Simulation summary

compound; method; fine-structure parameter D [MHz]
VV⁰ in 3C-SiC with side Ge and back Sn at (+2, +2, +1)% strain; PBE spin-spin tensor; 1344